DFT results

compound	space group	system	functional	remark	result
Hf2TlC	P63/mmc	-	r2SCAN	-	magnetic moment 0.00 μB per atom
Sc4Cd3Zn	P4/mmm	-	r2SCAN, with independent particles	-	film extinction coefficient at 193 nm 2.35; film RI at 193 nm 0.80
AlPSe2S2	P222	-	HSE06	-	calculated smallest valence-to-conduction band separation at the same k-point 2.83 eV
ZrFe3	P63/mmc	-	r2SCAN	-	modulus of rigidity 84 GPa; elastic modulus 211 GPa
Mg4ZrPd15	P4/mmm	(113) surface	r2SCAN	-	E_vac − E_F 4.40 eV
NaLaTa2O7	I-4m2	-	r2SCAN	-	formation energy -3.18 eV per atom
NaHf3S6	P-3m1	-	r2SCAN+rVV10	-	V/N 21.1 Å³/atom
X2-Dy2SiO5	-	gap: HSE06, wavelength: 589, thickness: 500	an independent-particle absorption spectrum (r2SCAN, shifted to HSE06's gap)	4f levels left out	calculated absorption onset offset E_onset − E_g 0.19 eV; refractive index at 589 nm 1.80; optical birefringence at 589 nm 0.025
GaAl2N3	Cm	-	Boltzmann equation in the hybrid HSE06	-	relative coherence contribution to the lattice thermal conductivity at 300 K (BTE, HSE06) 0.10 %; max-to-min anisotropy ratio of the phonon thermal conductivity at 300 K from HSE06 BTE calculations 1.48; lowest principal lattice thermal conductivity (LTC) at 300 K from an HSE06 phonon BTE calculation 104.59 W m⁻¹ K⁻¹; phonon ⟨Γ/ω⟩ at 300 K (HSE06, BTE) 0.27 %; κ_l,avg (HSE06, T = 300 K) 129.16 W m⁻¹ K⁻¹
Sr2AgAl3	Cm	-	r2SCAN	-	ρ_ph(300 K) along the best-conducting direction (r2SCAN) 33.71 μΩ-cm
KNaMnO2	C2/m	-	r2SCAN+U	-	incompressibility 42 GPa
In2SeS2	I41md	-	HSE06 with spin-orbit coupling	-	conduction-band density of states mass m_d* on the n-type side 0.29 m_0; calculated minimum direct gap minus fundamental gap 0.00 eV
Zn2TeSe	P3m1	-	r2SCAN+rVV10	-	V/N 25.3 Å³/atom
CuMg2GaS4	Pmn21	-	DD-RSH-CAM with spin-orbit coupling	-	calculated energy by which the lowest direct gap exceeds the band gap with the DD-RSH-CAM functional 0.00 eV
half-Heusler ScNiSb	-	-	AMSET without the carriers' screening of phonons (r2SCAN's bands fitted to HSE06's, with spin-orbit coupling)	-	polar optical phonon (POP) fraction of intrinsic hole scattering at 600 K 94 %; p-type power factor anisotropy at 600 K (AMSET, best-axis peak over worst-axis value at the same doping) 1.0; p-type PF_max (AMSET, best axis, 600 K) 59.0 μW/(cm K²); p-type conductivity at p = 10¹⁹ cm⁻³ and 600 K (AMSET) 204 S/cm; AMSET carrier mobility at a p-type doping level of 10¹⁹ cm⁻³ and T = 600 K 115 cm2/V·s
SrGa2O4	Pnma	-	r2SCAN	-	r2SCAN phonon thermal conductivity in the a direction at 600 K from Boltzmann transport theory 2.53 W m⁻¹ K⁻¹; b-axis lattice thermal conductivity at 600 K from the Boltzmann transport equation with r2SCAN 3.85 W m⁻¹ K⁻¹; phonon thermal conductivity along the c axis at 600 K from r2SCAN Boltzmann transport calculations 2.23 W m⁻¹ K⁻¹; r2SCAN BTE mean free path Λ_50 at 50% thermal conductivity accumulation at 600 K 7.2 nm; κ_L (avg., isotopically pure, 600 K, r2SCAN-BTE) 2.88 W m⁻¹ K⁻¹; four-phonon scattering fraction for heat-carrying modes at 600 K from the Boltzmann transport equation with r2SCAN 8.5 %